We ran RPBE//r2SCAN+rVV10 on the reaction C4H10N* → C4H8 + NH2* at a full inhibitor layer of butylamine (bound by BuNH2 → C4H10N* + ½ H2; 5.6 per nm²) on bare (100) face of TiN (1.78 nm² of surface per supercell) (remark: r2SCAN+rVV10 missed its lab check on layers' densities and losses) and found that its kinetic barrier is 2.47 eV, its E_rxn, adsorbed final state is 0.00 eV, its energy of reaction to the separated products is -0.44 eV and its gaseous product desorption energy is -0.44 eV.
When the reaction O-H* + Ru(tmm)(CO)3 → O-Ru(CO)3(tmm·H)* (Ru(tmm)(CO)3 = tricarbonyl(trimethylenemethane)ruthenium) on m-HfO2(-111) with surface hydroxyls present as bridging OH (2.3 nm⁻²) and terminal OH (2.3 nm⁻²) (1.31 nm² of surface per supercell) is calculated with optB88-vdW//r2SCAN+rVV10 (remark: r2SCAN+rVV10 missed its lab check on barriers; a lower path may exist; the adsorbed and transition states count from slightly different forms of the surface; the reference surface relaxed to a lower form; the surface rearranged as it relaxed), the surface reaction barrier starting from the adsorbed state is 1.22 eV.
We ran r2SCAN+rVV10 on the reaction [C4H12NSi]* + Ru(EtCp)2 → EtCp* + [C4H12NSi]Ru(EtCp)* (Ru(EtCp)2 = bis(ethylcyclopentadienyl)ruthenium) at a full inhibitor layer of bis(dimethylamino)dimethylsilane (bound by SiMe2(NMe2)2 + H* → SiC4H12N* + C2H7N; 1.9 per nm²), less one molecule per cell, on disordered RuO2 layer on Ru(0001), with 3.8 OH per nm² (a model of ruthenium's native oxide) (1.57 nm² of surface per supercell) (remark: not checked against measurements; a structure isn't fully relaxed; from a constrained structure, not a true saddle; its electronic state is in doubt; one patch of a glass that a learned potential made) and found that its surface reaction barrier starting from the adsorbed state is 5.09 eV.
When the reaction MoOCl4 → MoOCl3* + Cl* (opening one of the surface's Si-Si bonds) on Si(100)-(2×1) with H-Si-Si-H surface dimers (one H per dimer atom) (1.18 nm² of surface per supercell) is calculated with r2SCAN+rVV10 (remark: this method missed its lab check on barriers; a higher saddle may lie on the way; a spin crossing wasn't calculated; an electron probably moves on adsorption; an unconfirmed saddle; its electronic state is in doubt; the path was followed in a higher electronic state), the surface reaction barrier starting from the adsorbed state is 0.96 eV.
When the reaction Ru(CO)3(tmm·H)* + H2 → RuH(CO)3(tmm·H)* + H* (with that H on an atom that held the fragment) on amorphous WO3 with 4.1 OH per nm² (a model of tungsten's native oxide), carrying the product of O-H* + Ru(tmm)(CO)3 → O-Ru(CO)3(tmm·H)* (1.46 nm² of surface per supercell) is calculated with HSE06-D3(BJ)//r2SCAN+rVV10 (remark: not checked against measurements; one patch of a glass that a learned potential made), the surface reaction barrier starting from the adsorbed state is 1.14 eV and the transition-state energy relative to the separated reactants is 1.04 eV.
When the reaction N-H* + Hf(NMe2)4 → N-Hf(NMe2)3* + HNMe2 (Hf(NMe2)4 = tetrakis(dimethylamido)hafnium) at a full inhibitor layer of pinacolborane (bound by HBpin + H* → BC6H12O2* + H2; 1.7 per nm²), less one molecule per cell, on amorphous Si3N4 with 4.3 NH2 and 4.3 NH per nm² (1.16 nm² cell) is calculated with HSE06-D3(BJ)//r2SCAN+rVV10 (remark: not checked against measurements; crowded by its periodic images; its edge-sharing tetrahedra may be unusually reactive; one patch of a glass that a learned potential made; the slab has a lower form), the surface reaction barrier starting from the adsorbed state is 0.24 eV.
When the reaction MeSO3H → CH3O3S* + H* (by C-H scission; MeSO3H = methanesulfonic acid) on bare Ru(0001) (1.01 nm² cell) is calculated with rev-vdW-DF2//r2SCAN+rVV10 (remark: r2SCAN+rVV10 missed its lab check on barriers; a lower, reacted state exists), the surface reaction barrier starting from the adsorbed state is 0.63 eV.
When the reaction aniline → C6H6N* + H* (by C-H scission, on the surface's metal atoms) on clean c-TaN(100), distorted (1.54 nm² of surface per supercell) is calculated with rev-vdW-DF2//r2SCAN+rVV10 (remark: r2SCAN+rVV10 missed its lab check on barriers; a structure isn't fully relaxed; its electronic state is in doubt; the ideal slab's distortion is peculiar to this cell), the surface reaction barrier starting from the adsorbed state is 1.33 eV and the transition-state energy relative to the separated reactants is -0.80 eV.
We ran r2SCAN+rVV10 on the reaction C5H15N2Si* → CH3* + C4H12N2Si* at a full inhibitor layer of tris(dimethylamino)(methyl)silane (bound by SiMe(NMe2)3 → SiC5H15N2* + C2H6N*; 1.3 per nm²) on bare W(110) slab (1.48 nm² of surface per supercell) (remark: this method missed its lab check on layers' densities and losses; a higher saddle may lie on the way) and found that its kinetic barrier is 1.21 eV.
We ran r2SCAN+rVV10 on the reaction Mo(PhEt)(PhEt·H)* + H2 → MoH(PhEt)(PhEt·H)* + H* (with that H on an atom that held the fragment) on methylated amorphous SiO2 (a model of SiOCH), with 2.8 Si-CH3 and 1.4 OH per nm², carrying the product of O-H* + Mo(PhEt)2 → O-Mo(PhEt)(PhEt·H)* (1.45 nm² cell) (remark: not checked against measurements; a lower path may exist; one patch of a glass that a learned potential made; the precursor's own reaction is doubtful; the slab may have a lower form) and found that its surface reaction barrier starting from the adsorbed state is 1.11 eV and its transition-state energy relative to the separated reactants is 1.03 eV.
When the reaction MoOCl3* + H2 → MoHCl3(OH)* on amorphous MoO3 with 4.1 OH per nm² (a model of molybdenum's native oxide), carrying the product of MoOCl4 → MoOCl3* + Cl* (1.46 nm² of surface per supercell) is calculated with ωB97M-V//r2SCAN+rVV10 (remark: not checked against measurements; one patch of a glass that a learned potential made; the precursor's own reaction is doubtful), the surface reaction barrier starting from the adsorbed state is 2.38 eV, the transition-state energy relative to the separated reactants is 2.35 eV and the final-state energy with products adsorbed, relative to reactants at infinite separation is 0.94 eV.
We ran optB88-vdW//r2SCAN+rVV10 on the reaction Ru(EtCp)2 → C14H17Ru* + H* (by C-H scission; Ru(EtCp)2 = bis(ethylcyclopentadienyl)ruthenium) at a full inhibitor layer of butanethiol (bound by BuSH → C4H9S* + ½ H2; 5.9 per nm²), less one molecule per cell, on bare Cu(100) (1.01 nm² cell) (remark: not checked against measurements; a higher saddle may lie on the way; crowded by its periodic images; the reference layer relaxed to a lower form) and found that its surface reaction barrier starting from the adsorbed state is 2.42 eV.